Calculated properties

[HSE] Pt₂PdNi₃ (P3m1): net magnetic moment μ = 0.67 Bohr magnetons per atom
[GGA-PBEsol] (010)-oriented CdZn₃S₃Te surface (Cm), 9.9 Å thick layer: ionisation energy = 5.48 eV
[r²SCAN] Ba₃Sc₄O₉ (R3̄m), Ti_{Sc} (site 2 of 2), 1 out of 12: total spin moment ms of the cell = 1 μB, maximum atom-resolved spin moment = 0.629 μB
[MS-B86bl] MgHg₂Te₃ (Cc): hole effective mass (harmonic mean over directions) = 0.121 m_0
[GGA-PBEsol] (010)-oriented MnCoB₂ surface (Pmc2₁), 7.9 Å thick layer: calculated bandgap energy = 0.00 eV
[PBEsol+SOC] (100)-oriented CeRuSiH surface (P4/nmm), 8.3 Å thick layer: surface formation energy = 1.88 J m⁻²
[LAK] Ca₂Pd₂Al₄SiGe (Amm2): mean atomic volume = 19.0 A^3/atom
[OFR2] Ni₂Pt₂Al₅Si₃ (Fmm2) (remark: doubtful: it includes the strain energy of another functional's geometry): heat of formation = -0.65 eV per atom
[HSE] cadmium silicon phosphide chalcopyrite, Zn_{Cd}, with 10% zinc: length of lattice vector a = 5.661 Å, unit cell dimension c = 10.50 Å, ⟨d⟩ from the doped site to its 4 NNs = 2.435 Å, ΔV_atom/V_atom = -1.026 %
[PET-OMat-S (machine-learned potential)] SrLaAgS₂Te (Cmcm) (remark: doubtful: the cell is unstable against strain in DFT): K0 = 32 GPa
[GGA-PBEsol] (100)-oriented tetragonal hafnia surface, 8.9 Å thick layer: conduction band minimum below the vacuum level = 1.86 eV; vs lab value: HfO2 (phase not stated): electron affinity = 2.5 eV
[GGA-PBEsol] Ni₄Cu₃In₃ (P3̄m1), Au_{Cu} (6-fold site), 1 out of 9: energy of substitution = -0.28 eV